{"compound": "TaVMo2P4", "space_group": "Pmm2", "method": "DFT (LDA)", "remark": "doubtful: it includes the strain energy of another functional's geometry", "E_form [eV/atom]": -0.87}